Computed values

Calculations on AgAl5Se8 in P-42m with r2SCAN+rVV10 yield a root-mean-square displacement of Ag along one axis at 0 K of 0.053 Å, a root-mean-square displacement of Al along one axis at 0 K of 0.053 Å and a root-mean-square displacement of Se along one axis at 0 K of 0.044 Å. With r2SCAN, we obtain for LaAgTa2O7 in I-4m2 a Frohlich coupling strength for holes of 9.08 and an average energy of the polar longitudinal-optic modes of 58 meV.